First-principles data

chalcopyrite CdGeAs2, Ga_Ge defect, sublattice concentration 1/8; PBEsol; ΔE_sub -0.04 eV
gamma-GaSe, Sb_Se defect (site 1 of 2), -1% biaxial strain in the (0001) plane, 1/14 doping; LDA (remark: doubtful: it includes the strain energy of another functional's geometry); ΔE_sub 1.86 eV
chalcopyrite SnCdSb2, Au_Cd defect, +0.75% biaxial strain in the (001) plane, 1/8 doping; r2SCAN (remark: doubtful: it includes the strain energy of another functional's geometry); ΔE_sub 0.47 eV
Ag2BiO3 [Pc], Pd substituting for Ag (site 1 of 4), 1 in 8; MACE-MPA-0 (machine-learned potential); ΔE_sub -0.72 eV
SrCaTi2O6 [I-42m], Na substituting for Sr, 1 in 4; PET-OMat-S (machine-learned potential); ΔE_sub 3.95 eV
Bi4Sb2Te9 [P-1], Ge substituting for Sb, 1 in 4; rVV10; ΔE_sub 0.34 eV
TiZrBa2O6 [P4mm], Cl_O defect (next to 2 Zr), sublattice concentration 1/24; PW91 (remark: doubtful: it includes the strain energy of another functional's geometry); ΔE_sub 4.46 eV
PtSnS3Se [Pm], Ga_Sn defect, sublattice concentration 1/4; PBE+D3(BJ); ΔE_sub 0.25 eV
lithium niobite (NbLiO2), F_O defect, sublattice concentration 1/16; r2SCAN; ΔE_sub 1.89 eV
SnTiS4 [P-3m1], Bi_S defect (next to 3 Ti), -1.2% biaxial strain in the (0001) plane, 1/16 doping; r2SCAN+rVV10 (remark: doubtful: it includes the strain energy of another functional's geometry); ΔE_sub 2.64 eV
AgInSSe [R3m], As substituting for S, 1 in 7; PBEsol; ΔE_sub 1.21 eV
TiMg2GeO6 [R3], Cu_Mg defect (site 1 of 2), sublattice concentration 1/8; PET-OMat-S (machine-learned potential); ΔE_sub 5.09 eV